Computed values

Calculations on a surface Si atom (bonded to 3 Co and 3 Si, and to F of the adsorbate; 0.1 Å below the adsorbate-free surface's top heavy atom) beside intact adsorbed MoF6 on pristine CoSi₂(111) terminated by a complete Si–Co–Si triple layer (at a coverage of 0.91/nm²) with r2SCAN+rVV10 (remark: partly dissociated, with a bond stretched by over 18%; at best metastable, as a reacted form is lower) yield a distance from Si to its nearest bonded Co neighbour of 2.29 Å, a largest bonded Si–Co distance of 2.33 Å, a shortest Si-Si bond distance of 2.49 Å, a maximum bond distance r_max(Si–Si) of 2.55 Å and a length of the Si-F bond to the adsorbed species of 1.71 Å.